DFT results

Rb2HgP (R-3m, #166), (10-11) facet by r2SCAN → specific surface energy 0.17 J/m2
Fe5BeB2 (I4/mcm, #140), (110) facet by r2SCAN → specific surface energy 2.86 J/m2
PdPt9 (P4/m), (100) surface by r2SCAN → specific surface energy 2.01 J/m2
NiSO4 (Pnma), (110) surface by r2SCAN+U → specific surface energy 0.64 J/m2
Zn2Ti3O8 (Cmce, #64), (130) facet by r2SCAN → specific surface energy 0.82 J/m2
CsZr3F13 (R-3m), (0001) surface by r2SCAN+rVV10 → specific surface energy 0.21 J/m2
Ca2(C2O4)(O2) (C2/m, #12), (111) facet by r2SCAN → specific surface energy 0.28 J/m2 [experimental value: Ca2(C2O4)(O2) (R-3c): surface energy 0.23 J/m² (single crystal, solid-vapour)]
Ti3BO (Cmcm, #63), (131) facet by PBEsol → specific surface energy 2.40 J/m2
Ag2ZnSn (P4/mmm, #123), (101) facet by r2SCAN+rVV10 (remark: perhaps lowered by a distortion) → specific surface energy 0.78 J/m2
CsMn4AsS3 (Cmcm, #63), (010) facet, another cut by r2SCAN (remark: may be polar) → specific surface energy 0.41 J/m2
Fr2PtSb2 (Cmcm, #63), (010) facet by r2SCAN → specific surface energy 0.15 J/m2
LaSbS (P21/m, #11), (11-1) facet by r2SCAN+rVV10 → specific surface energy 0.76 J/m2
vanadyl phosphate (P4/n, #85), (001) facet by r2SCAN+rVV10 → specific surface energy 0.21 J/m2
La6Gd2O11 (Pm, #6), (100) facet by r2SCAN (remark: may be polar) → specific surface energy 0.91 J/m2
BaWSe4 (Pnma, #62), (001) facet by r2SCAN+rVV10 → specific surface energy 0.24 J/m2
BaPd5Bi3 (Cmcm), (001) surface by r2SCAN → specific surface energy 0.79 J/m2